Calculated properties

F on O's site next to Sn on Hf's site in monoclinic HfO2 (P21/c) (charge +1, on the O site with 3 Hf at 2.04 to 2.14 Å, atom: Sn with 6 O at 2.03 to 2.26 Å and 1 F at 2.35 Å, part of the defect) was studied in HSE06 ΔSCF on r²SCAN geometries (remark: such values missed their lab check, which had only other elements), where its Sn 3d BE shift referenced to the tin-on-hafnium defect with charge 0 equals 0.51 eV.
vacancy-compensated HfO$_{2}$:Y (space group Pca21, 6.25 at.% Y on a cation basis, 1.56% of O sites empty, dopants filling neighboring cation planes ⊥ c in turn) (zero external stress, Hf$_{30}$Y$_{2}$O$_{63}$ periodic cell, one domain, index 1 for the long axis and 3 for the polar axis, pointing along P relative to fluorite) was studied in r²SCAN+rVV10 (remark: not checked against measurements), where its e33 piezoelectric coefficient equals -1.39 C/m², its e31 piezoelectric coefficient equals -1.37 C/m², its e32 piezoelectric coefficient equals -1.48 C/m², its e15 piezoelectric coefficient equals -0.17 C/m² and its e24 piezoelectric coefficient equals 0.61 C/m².
A Si dangling bond (backed by three Si, a centre of the Pb family) near the interface of SiO2 on Si(001) under 1.5% biaxial tension (0.9 Å deep in Si, measured from interface 1) was studied in hybrid DFT (HSE06) (remark: one site in one model), where its total spin magnetisation in charge state +1 equals 0.00 μ_B, its length of the shortest bond formed by the Si atom, with Si, in the +1 charge state equals 2.293 angstrom and its IAO charge of the Si atom, charge state +1 equals 0.17 e.
the reaction (CH3)3CNH2* → CH3C(CH2)(CH3)NH2* + H* on Ru(0001) precovered with 1.9 (EtCp) per nm² (1.59 nm² cell) was studied in harmonic transition-state theory on r²SCAN+rVV10//rev-vdW-DF2 (remark: the same calculation in rev-vdW-DF2 missed its lab check on clean surfaces' barriers; may be too fast, as any rise to the separated fragments isn't counted), where its log10 of the forward rate constant in s⁻¹ at 200 °C equals 6.6, its log10 of the forward rate constant in s⁻¹ at 300 °C equals 7.6 and its log10 of the forward rate constant in s⁻¹ at 400 °C equals 8.4.
cyclo[C(CHCH$_{3}$)CHCHCHCH]* on Ni-terminated δ-Ni$_{2}$Si(100) (b < a < c setting) was studied in detailed balance with unit sticking on optB88-vdW//rev-vdW-DF2 (remark: the same calculation in rev-vdW-DF2 missed its lab check on binding energies), where its log10 of the desorption rate constant in s⁻¹ at 200 °C equals -8.4, its log10 of the desorption rate constant in s⁻¹ at 300 °C equals -3.7 and its log10 of the desorption rate constant in s⁻¹ at 400 °C equals -0.4.
gaseous AsH2(SiH3)⁻ (doublet, anion of: (silyl)arsine) was studied in ωB97X-D3(BJ) (remark: the ion is at best metastable), where its stockholder (Hirshfeld) charge on As equals -0.30 e, its Hirshfeld atomic charge of each terminal H bound to the As centre equals -0.06 e, its Hirshfeld charge on SiH3 equals -0.57 e, its As Hirshfeld spin population equals 0.39, its Hirshfeld spin on each terminal H bound directly to the central As equals 0.01 and its Hirshfeld spin on the silyl ligand equals 0.59.
Within ωB97M-V//ωB97X-D3(BJ), the post-reactive complex for PtF$_{6}$ + BH$_{3}$ → PtHF$_{5}$ + BH$_{2}$F (ligand exchange, gas phase) (2S+1 = 3) (remark: not checked against measurements; strong spin-orbit coupling is left out) is found to have a relative enthalpy ΔH at 298 K (isolated reactants taken as zero) of -304.6 kJ mol⁻¹.
NiSi$_{2}$P$_{3}$ (Imm2) (r2SCAN-relaxed structure, a < c < b) was studied in hybrid DFT (HSE06), where its ballistic conductance per unit area across the (001) plane equals 0.0866 ×10¹⁵ S/m², its ballistic conductance per unit area across the (100) plane equals 0.288 ×10¹⁵ S/m², its ballistic conductance per unit area across the (010) plane equals 0.0760 ×10¹⁵ S/m², its ballistic conductance per unit area across the (110) plane equals 0.278 ×10¹⁵ S/m², its ballistic conductance per unit area across the (101) plane equals 0.250 ×10¹⁵ S/m² and its ballistic conductance per unit area across the (011) plane equals 0.0864 ×10¹⁵ S/m².